With r²SCAN, we obtain for Pd1 Pt6 Zn1 (P4/mmm) a 450 nm reflectance of 65 %, a 550 nm reflectance of 72 %, a 633 nm reflectance of 76 % and a 650 nm reflectance of 76 %.
With r²SCAN+rVV10, we obtain for Na3YbBr6 (C2) an n-type DOS effective mass of 16 mₑ, an electron effective density of states (Nc) at 300 K of 1.7e+21 per cm³, an energy difference from the first conduction band to the next with the same spin of 4.85 eV, a hole effective mass mh* of 3.9 mₑ, a mh* (DOS) of 4.9 mₑ and an effective DOS Nv (T = 300 K) of 2.7e+20 per cm³.
Calculations on Al2 N1 Nb3 Ni1 (Fd3̄m) with r²SCAN yield an unsigned quadrupole coupling constant (QCC) of Ni of 3.14 MHz, a highest Ni NQR frequency of 1.57 MHz, an EFG Vzz (Al) of 0.33 ×10²¹ V/m², an asymmetry parameter of the electric field gradient at Al of 0.00, an unsigned quadrupole coupling constant (QCC) of Al of 1.18 MHz and a highest Al NQR frequency of 0.353 MHz.
With r²SCAN, we obtain for C15 CaPd2 (Fd-3m) a smallest palladium–palladium separation d_min of 2.71 angstrom and a shortest Ca–Pd distance of 3.18 angstrom.
Calculations on In1 La4 Zn1 (C2/m) with r²SCAN yield a resistivity × MFP, worst axis of 28.1 ×10⁻¹⁶ Ω m² and a spin polarization P of the electric current of 11 %.
With r²SCAN, we obtain for Ag14 Al1 Au1 (Amm2) a resistivity × MFP, worst axis of 12.3 ×10⁻¹⁶ Ω m².
Calculations on Al2 V3 (C2/c) with r²SCAN yield a resistivity × MFP, worst axis of 20.7 ×10⁻¹⁶ Ω m².
Calculations on S1 Te1 (P2₁2₁2₁) with r²SCAN+rVV10 shifted to the HSE06 gap yield a refractive index in the long-wavelength limit of 3.00, a high-frequency relative permittivity of 8.99, a n at 589 nm of 3.98, a Δn(λ → ∞) of 0.498, a Δn(589 nm) of 1.431 and a lowest photon energy with direct absorption coefficient α_dir ≥ 1 μm⁻¹ of 1.70 eV.
Calculations on Ag3 Ga3 Sn1 (P6₃/mmc) with r²SCAN yield a shortest Ag–Ga distance of 2.69 angstrom and a shortest Ag–Sn distance of 2.94 angstrom.
With r²SCAN+rVV10, we obtain for K1 O8 Os2 (P1̄) a magnetisation μ0M of 0.068 T and an electron spin polarisation at εF of 99 %.
With r²SCAN, we obtain for Cs1 F6 Tc1 Tl1 (P4₂nm) an occupation n_5p per Cs atom of 5.9, a band center ε_5p − E_VBM of occupied Cs states of -6.67 eV, an occupation n_6s per Tl atom of 1.9, a band center ε_6s − E_VBM of occupied Tl states of -3.19 eV, an occupation n_6p per Tl atom of 0.3 and a band center ε_6p − E_VBM of occupied Tl states of -4.52 eV.
Calculations on In1 O6 P1 Zn2 (C2/c) with r²SCAN yield a Bader volume averaged over Zn sites of 10.5 Å^3, a Bader volume averaged over In sites of 11.7 Å^3, a Bader volume averaged over P sites of 2.7 Å^3 and a Bader volume averaged over O sites of 13.4 Å^3.
Calculations on Ag14 Mn2 Se9 (P3̄) with r²SCAN yield an atomic volume of 22.5 Å³ per atom.
Calculations on LaMgIr4 (F-43m) with r²SCAN yield a volume-normalized absorption cross section of a small nanosphere in water (400–700 nm) of 14 μm²/μm³ and a volume-normalized absorption cross section of a small nanosphere in water (700–1350 nm) of 3.0 μm²/μm³.
Calculations on Cu6 Nb1 Pd12 (R3̄) with r²SCAN yield an atomic volume of 14.1 Å³ per atom.
With r²SCAN+rVV10, we obtain for Cu1 Na3 Se4 Sn1 (P2₁/c) a rate of change of the band gap with pressure of 39.0 meV/GPa, a calculated volume deformation potential of the band gap aV of -1.10 eV, a calculated change in the smallest direct energy gap per unit volumetric strain of -1.10 eV and a B of 28.1 GPa.